Simulation summary

- hexagonal wurtzite ZnO, (0001) film, equibiaxial strain -3% (tensile positive): DFT-r2SCAN (remark: the same calculation in r2SCAN+rVV10 missed its lab check) optical permittivity perpendicular to c 4.30, optical permittivity along c 4.54
- Si$_{40}$C$_{44}$H$_{60}$ model of a-SiC:H at 42 at% H, reaction Si-C + HF → Si-F + H-C of one molecule with one Si-C bond, at one 1.91 Å bond picked for a low product, with the attacked Si bonded to 1 H and 3 C, and the leaving C to 1 H and 3 Si at angles of 101°, 103° and 131° to the bond: rev-vdW-DF2 on r2SCAN+rVV10 geometries (remark: barely checked against measurements; the glass is a bond-switching model; probably about 0.2 eV too low, to judge by coupled cluster on molecules) transition-state energy (relative to the free gas and the empty glass) 1.14 eV, activation barrier (from the molecule's lowest state beside the bond) 1.35 eV
- GaN, $\mathrm{B_{Ga}}$–$\mathrm{V_{Ga}}$ center, charge -2, spin 1/2, about C1 symmetry, nucleus: Ga with 4 N at 1.93 to 1.99 Å, 1.99 Å from the atom with the most spin: r2SCAN on HSE06 geometries (remark: the isotropic part lacks core polarization; in a test radical the isotropic part was over 25% off the all-electron value) isotropic ⁶⁹Ga hyperfine coupling a -102 MHz, axial ⁶⁹Ga hyperfine coupling b (A∥ = a + 2b) -2.17 MHz
- hydrogen-passivated Si(100)-2×1 surface with a single H on every dimer atom, I atom (in H2ISi; bonded to Si) of the adsorbed product of the step Si-H* + SiH2I2 → Si-SiH2I* + HI, θ = 0.85 nm⁻²: HSE06 ΔSCF on r2SCAN+rVV10 geometries (remark: not checked against measurements; the product may have lower forms) core-level I 3d5/2 binding-energy shift (relative to I bonded to Si in gaseous SiH2I2) -1.87 eV
- O vacancy close to the o-HfO$_2$(100)/a-SiO$_2$ heterointerface, 0.7 Å into the orthorhombic HfO2 from interface 1, total charge 0, reaction: among the atoms of the O vacancy + H2, a step that breaks O-Si and forms Hf-O and Hf-H: DFT-HSE06 (remark: one path at one site in one model; a more direct path may be much lower; the start was held apart, and is no minimum; a doubtful saddle; no saddle lies above both ends; not checked against measurements) forward barrier 0.00 eV
- hydroxylated monoclinic ZrO2(-111), with 4.5 bridging OH per nm², O atom (in C2H3O2; bonded to C, and to Zr of the surface) of reacted acetic acid (split into C2H3O2 (on Zr) and H (on O)), coverage 0.75 per nm²: PBEsol ΔSCF on r2SCAN+rVV10 geometries (remark: its lab check passed, but had no case like this; other products may be lower) core-level O 1s binding energy (from the vacuum level of the adsorbate-free surface, calibrated to one measured line) 536.47 eV, core-level O 1s binding-energy shift (relative to the substrate's own line) 1.65 eV
- bare Ru(0001) slab, reaction C6H13S* → C6H12 + SH* at a full inhibitor layer of hexanethiol (bound by HexSH → C6H13S* + ½ H2; 5.7 per nm²), slab cell with a surface area of 1.57 nm²: transition-state theory on r2SCAN+rVV10 (remark: this method missed its lab check on layers' densities and losses; a lower path may exist; with estimated vibrations) Arrhenius activation energy of the forward reaction (250 °C) 1.65 eV, log10 of the prefactor of the forward reaction in s⁻¹ (250 °C) 13.2, log10 of the rate constant of the forward reaction in s⁻¹ (250 °C) -2.7, log10 of the reverse rate constant in s⁻¹ (250 °C) 10.0
- gaseous IF3, name: iodine trifluoride: CCSD(T)//ωB97X-D3(BJ) (remark: not checked against measurements) vertical ionization energy 11.27 eV, adiabatic ionization energy 11.10 eV, vertical electron affinity 1.26 eV, adiabatic electron affinity 2.48 eV, anion vertical detachment energy 3.76 eV